- N_O in a-InGaZnO4 (cooling rate 3 K/ps), at an O site originally bonded to Ga at 1.89 Å, Ga at 1.89 Å, Ga at 1.92 Å: r²SCAN (remark: a learned potential made the glass; not checked against measurements, and a related check on crystals missed; one site in one model) reaction energy Er for occupying the vacant O site from ½N2 (charge state going from 0 to -1, electron chemical potential at the CBM, negative if downhill) -0.14 eV, reaction energy Er for occupying the vacant O site from ½N2 (charge state going from +2 to -1, electron chemical potential at the CBM, negative if downhill) 1.78 eV